Calculated properties

interstitial C at the 31° (-5 -3 4)/(-3 2 1) asymmetric grain boundary in θ-CuAl2, site no. 31 of 95 in order of increasing energy from a machine-learning potential, 0.91 solutes per nm² / GGA-PBEsol (remark: not checked against measurements) / E_seg (vs. most stable site in bulk CuAl2, negative = bound): 0.19 eV